Task: estimate the r²SCAN result for a Zn atom (bonded to 4 O; 3.60 Å from the defect) at an O vacancy (charge 0; the missing O was bonded to 1 In, 1 Ga and 1 Zn; nearest metals Zn at 1.5 Å, Ga at 1.7 Å, In at 2.5 Å, In at 3.1 Å and Ga at 3.4 Å) in amorphous In-Ga-Zn-O (In:Ga:Zn = 3:2:1) (remark: such values missed their lab check; a learned potential made the glass).
Answer: zinc-67 quadrupolar coupling C_Q 24.1 MHz and quadrupolar asymmetry 0.50